Computed values

With transition-state theory on optB88-vdW//r2SCAN+rVV10, we obtain for MoO2Cl2 adsorbed on a full inhibitor layer of butanal (bound by butanal → C4H7O* + ½ H2; 5.6 per nm²) on bare TiN(100) (1.78 nm² cell, gas at 10 Pa) (remark: not checked against measurements; it binds more strongly between the inhibitors; its electronic state is in doubt; rates may be too high at low temperature; with estimated vibrations) a base-10 logarithm of the equilibrium fractional coverage of the intact adsorbate at 400 °C, without reactions of -7.7.
Calculations on bis(acetylacetonato)dioxomolybdenum adsorbed on a full inhibitor layer of butanethiol (bound by BuSH → C4H9S* + ½ H2; 5.9 per nm²) on bare Mo(110) (1.54 nm² cell, gas at 10 Pa) with transition-state theory on r2SCAN+rVV10 (remark: not checked against measurements; with estimated vibrations) yield a base-10 logarithm of the equilibrium fractional coverage of the intact adsorbate at 250 °C, without reactions of -7.7.
Calculations on Mo(CO)6 adsorbed on a full inhibitor layer of methanethiol (bound by MeSH + OH* → CH3S* + H2O; 4.5 per nm²), less one molecule per cell, on amorphous Al2O3 surface with an OH density of 7.2 nm⁻² (1.11 nm² surface unit cell, gas-phase pressure of 10 Pa) with transition-state theory on rev-vdW-DF2//r2SCAN+rVV10 (remark: not checked against measurements; one patch of a glass that a learned potential made; the slab has a lower form; with estimated vibrations) yield a base-10 logarithm of the equilibrium fractional coverage of the intact adsorbate at 250 °C, without reactions of -8.1.
Calculations on pyridine adsorbed on β-Si3N4(0001) surface terminated with 6.0 OH nm⁻² and 6.0 NH nm⁻² (1.50 nm² surface unit cell, gas-phase pressure of 10 Pa) with transition-state theory on ωB97M-V//r2SCAN+rVV10 (remark: not checked against measurements; the slab has a lower form) yield a base-10 logarithm of the equilibrium fractional coverage of the intact adsorbate at 250 °C, without reactions of -5.5.
Calculations on tetrakis(dimethylamido)hafnium adsorbed on a full inhibitor layer of methanethiol (bound by MeSH + OH* → CH3S* + H2O; 3.3 per nm²), less one molecule per cell, on amorphous HfO2 with 6.7 OH per nm² (1.19 nm² cell, gas at 10 Pa) with transition-state theory on ωB97M-V//r2SCAN+rVV10 (remark: not checked against measurements; one patch of a glass that a learned potential made; with estimated vibrations) yield a base-10 logarithm of the equilibrium fractional coverage of the intact adsorbate at 250 °C, without reactions of -3.3.
Calculations on MoOCl4 adsorbed on bare Ir(111) (1.02 nm² cell, gas at 10 Pa) with transition-state theory on r2SCAN+rVV10 (remark: a lower, reacted state exists; the adsorbed molecule has a nearly broken bond) yield a base-10 logarithm of the equilibrium fractional coverage of the intact adsorbate at 250 °C, without reactions of 0.0.
With transition-state theory on rev-vdW-DF2//r2SCAN+rVV10, we obtain for trimethylamine adsorbed on Ru (0001), bare (1.01 nm² surface unit cell, gas-phase pressure of 10 Pa) (remark: this method missed its lab check on desorption) a base-10 logarithm of the equilibrium fractional coverage of the intact adsorbate at 250 °C, without reactions of -1.1.
With transition-state theory on ωB97M-V//r2SCAN+rVV10, we obtain for bis(tert-butylimido)bis(dimethylamido)molybdenum adsorbed on a full inhibitor layer of butylphosphonic acid (bound by BuPO3H2 + OH* → PC4H10O3* + H2O; 3.4 per nm²) on amorphous SiO2 with 4.1 OH per nm² (1.45 nm² cell, gas at 10 Pa) (remark: not checked against measurements; one patch of a glass that a learned potential made; the slab has a lower form; with estimated vibrations) a base-10 logarithm of the equilibrium fractional coverage of the intact adsorbate at 250 °C, without reactions of -6.4.
With transition-state theory on optB88-vdW//r2SCAN+rVV10, we obtain for butyltrihydroxysilane adsorbed on W (110), bare (1.13 nm² surface unit cell, gas-phase pressure of 10 Pa) (remark: not checked against measurements; the adsorbed molecule has a nearly broken bond) a base-10 logarithm of the equilibrium fractional coverage of the intact adsorbate at 250 °C, without reactions of -0.1.
Calculations on tricarbonyl(trimethylenemethane)ruthenium adsorbed on a full inhibitor layer of ethanethiol (bound by EtSH → C2H5S* + ½ H2; 6.1 per nm²) on Cu (111), bare (1.48 nm² surface unit cell, gas-phase pressure of 10 Pa) with transition-state theory on r2SCAN+rVV10 (remark: not checked against measurements; with estimated vibrations) yield a base-10 logarithm of the equilibrium fractional coverage of the intact adsorbate at 250 °C, without reactions of -11.3.
With transition-state theory on rev-vdW-DF2//r2SCAN+rVV10, we obtain for bis(ethylcyclopentadienyl)ruthenium adsorbed on a full inhibitor layer of bis(dimethylamino)dimethylsilane (bound by SiMe2(NMe2)2 + 2 H* → SiC4H13N* + C2H7N; 2.0 per nm²) on a-WO3 surface (4.1 OH nm⁻²) representing the native oxide of tungsten (1.46 nm² surface unit cell, gas-phase pressure of 10 Pa) (remark: not checked against measurements; one patch of a glass that a learned potential made; with estimated vibrations) a base-10 logarithm of the equilibrium fractional coverage of the intact adsorbate at 250 °C, without reactions of -8.4.
With transition-state theory on rev-vdW-DF2//r2SCAN+rVV10, we obtain for HfI4 adsorbed on AlN(0001) with 3/4 ML NH2 and 1/4 ML NH3 on the top-layer Al atoms (1.00 nm² surface unit cell, gas-phase pressure of 10 Pa) (remark: not checked against measurements; the polar slab has an unscreened field) a base-10 logarithm of the equilibrium fractional coverage of the intact adsorbate at 250 °C, without reactions of -3.9.